DFT results

Q: What does r²SCAN+U+rVV10 give for TiOBr (space group Pmmn) (at 600 K)?
A: The cubic forces at classical thermal displacements percent of harmonic is 25, the four phonon percent of heat carrying phonons scattering is 24 and the tunnelling percent of conductivity is 6.

Q: What does r2SCAN give for SrHCl (space group P4/nmm)?
A: The rms displacement along one axis at 298 K (Sr) is 0.097 Å, the rms displacement along one axis at 298 K (H) is 0.155 Å and the rms displacement along one axis at 298 K (Cl) is 0.113 Å.

Task: estimate the r²SCAN with spin–orbit coupling result for electrons in Nb(S2)(P2S6) (space group Cmce).
Answer: Seebeck coefficient at 300 K (doping 1e+18 per cm³) -606 μV/K, Seebeck coefficient at 300 K (doping 1e+19 per cm³) -409 μV/K, Seebeck coefficient at 300 K (doping 1e+20 per cm³) -219 μV/K and Seebeck coefficient at 300 K (doping 1e+21 per cm³) -54 μV/K

Task: estimate the r2SCAN result for Zn₂AlCr₃Se₈ (space group R-3m).
Answer: isochoric specific heat at 298 K 0.344 J/(g K)